Computed values

At the DFT-PBEsol level, the band of the umbrella of GeH3 bonded to Si (one mode per cell) at the reacting site after the step GeH4(g) → GeH3* + H* (at the two atoms of one dimer (bare Si and bare Si)) on clean Si0.25Ge0.75(001)-2×1 (2.5 nm² per periodic cell) (remark: the product may have lower forms) shows a harmonic wavenumber of 737 cm-1.